Computed values

formula & symmetry & theory & result \\
\hline
rhombohedral MgCdI4 & R-3m, No. 166 & r²SCAN+rVV10 & lattice thermal conductivity in its best direction at 300 K by the Boltzmann equation in r2SCAN 1.97 W/(m K) \\
Cu3Sc2GaO6 & P63/mcm & r²SCAN+U & bulk modulus 153 GPa \\